Computed values

[r²SCAN] ReIrSi2 in Fm-3m: bulk modulus B_0 = 298 GPa
[r²SCAN] BaCaCo2Si2 in Pmma: E_f = -0.4 eV per atom
[derived from HSE06, and from the study of self-trapping (r2SCAN+rVV10, with the carrier's self-interaction removed), with any spin-orbit correction] CsRb(SH)(SeH) in No. 11: calculated energy gap, corrected for any spin-orbit coupling, minus the depth of the self-trapped hole (STH) state measured from the VBM = 1.57 eV
[r²SCAN] Fe3Co4Ni16B6 in F-43m, (111) surface (remark: on the Ni side of (111), O next to Fe, H to Co, Fe and Ni): DFT-r2SCAN energy of side-by-side H₂O dissociation products = -0.31 eV